Q: What does TM give for neutral H at an interstitial site in BaOsBiO<sub>6</sub> [P312, No. 149] (supercell size: 27 atoms)?
A: The N(E) within ~0.4 eV of E<sub>F</sub> is 0.345 states/eV per atom, the spin polarisation of the electronic states near the Fermi level is 39.26 %, the net magnetic moment of the simulation cell (spin only) is 1.999 μB and the largest local magnetic moment (spin contribution) is 0.488 μB.

Task: estimate the rev-vdW-DF2 result for YZnSn [P6<sub>3</sub>/mmc, No. 194].
Answer: N(E) within ~0.4 eV of E<sub>F</sub> 0.208 states/eV per atom

Task: estimate the mBEEF result for a neutral Sn vacancy in La<sub>5</sub>Ag<sub>2</sub>Sn [I4/mcm, No. 140] (supercell size: 32 atoms).
Answer: N(E) within ~0.4 eV of E<sub>F</sub> 1.179 states/eV per atom

Task: estimate the hybrid DFT (HSE06) result for neutral N at an interstitial site in ScPd<sub>5</sub>In<sub>2</sub> [I4/mmm, No. 139] (supercell size: 32 atoms).
Answer: N(E) within ~0.4 eV of E<sub>F</sub> 0.263 states/eV per atom